Calculated properties

Task: estimate the HSE06 hybrid DFT result for a Bᵢ center in alpha-quartz silicon dioxide (P3₂21, No. 154) (net spin 0 μB at charge -1 and 1 μB at charge -2, in a metastable form at charge -2).
Answer: ε(2−/1−) − E_v 7.54 eV and E_c − ε(2−/1−) 0.28 eV